Calculated properties

formula & case & functional & remark & reaction energy ΔE_rxn for H2O uptake (per cell, bare-film reference, negative if downhill) [eV] \\
\hline
freestanding (001)-oriented ZrO2 thin film 6 cation layers thick, cut from the ferroelectric orthorhombic Pca2_1 phase & c as the polar axis, uptake of 2 H2O per surface plus transfer of 1 H⁺ from the positive to the negative surface, cell area 27 Å² & PBEsol on r2SCAN+rVV10 geometries & not checked against measurements; rough, as the bare film leaves this phase & -6.170 \\